Computed values

a-InGaZnO₄ model prepared by cooling at 270 K/ps, O atom (bonded to 1 In, 1 Ga and 1 Zn; 2.80 Å from the defect) at an O vacancy holding two H (charge +2; as one H on metal and a hydroxyl; the missing O was bonded to 2 Ga and 1 Zn; nearest metals Ga at 1.8 Å, Zn at 1.9 Å, Ga at 2.4 Å, In at 2.8 Å and Zn at 3.6 Å)
functional: HSE06 on r²SCAN geometries
remark: such values missed their lab check; a learned potential made the glass; includes a lasting rearrangement of the glass
C_Q(¹⁷O): 5.23 MHz